Computed values

Cd2P2Se6 (R-3); vdW-DF3-opt2; theoretical band gap 1.08 eV [measured: band gap 2.28 eV (rhombohedral)]
aurous iodide (#141); HSE; theoretical band gap 2.50 eV